First-principles data

r2SCAN gives the (11-20) surface of MgO2 (space group R-3m) (4.8 Å film) (remark: doubtful: it includes the strain energy of another functional's geometry) a surface formation energy of 1.70 J m-2. PBEsol predicts that the (10-10) Pb2K2Si2O7 surface (space group #147) (14.9 Å thin film) (remark: doubtful: it includes the strain energy of another functional's geometry) has a surface formation energy of 0.49 J m-2. SevenNet-l3i5 (machine-learned potential) gives the (11-20) Al3CuCo surface (space group #156) (8.1 Å thin film) a surface formation energy of 1.43 J m-2. MACE-MPA-0 (machine-learned potential) predicts that the (11-20) Co3Ge2 surface (space group #187) (3.9 Å thin film) has a surface formation energy of 1.24 J m-2.